Computed values

compound & case & method & remark & defect-induced shift of the same atom's O K-edge onset [eV] & O K-edge absorption centroid shift relative to the same atom without the defect [eV] \\
\hline
amorphous InGaZnO4 of low density (5.53 g/cm³) & O atom (neighbours Ga at 1.84 Å (which has 3 O), Zn at 1.95 Å (4 O), In at 2.16 Å (6 O); 3.06 Å from the defect) at an O vacancy (charge 0; the missing O was bonded to 1 In, 2 Ga and 1 Zn; nearest metals Ga at 1.7 Å, Zn at 1.8 Å, In at 2.4 Å, Ga at 2.5 Å and Ga at 3.4 Å) & LAK with a full core hole on r2SCAN geometries & such values missed their lab check; a learned potential made the glass & -0.40 & 0.31 \\